Calculated properties

Zr$_2$P$_3$S (P4mm) by r²SCAN -> theoretical density 5.01 g/cm^3, formation energy ΔE$_{cp}$ relative to the most competing phases 37 meV/atom, cohesive energy 5.32 eV per atom, DOS at the Fermi level 0.18 per eV per atom
Hf$_3$HgN (Cmcm), neutral vacancy on the N sublattice, N-rich by r²SCAN -> defect formation energy 4.81 eV
Ir$_3$Zn (P6$_3$/mmc), (0001) surface by r²SCAN -> work function φ 4.95 eV
Sr2PbN2 (P4_2/mbc) by r²SCAN -> net magnetic moment μ 0.00 μ_B/atom